DFT results

- gas-phase reaction BiEtCl2 → BiCl2 + Et: CCSD(T)//PBE0-D3(BJ) (remark: not checked against measurements) ΔH_diss(298 K) of the bond 205.7 kJ mol⁻¹
- gas-phase reaction ScCp2(NH2) → ScCp2 + NH2: CCSD(T)//PBE0-D3(BJ) (remark: not checked against measurements) ΔH_diss(298 K) of the bond 403.0 kJ mol⁻¹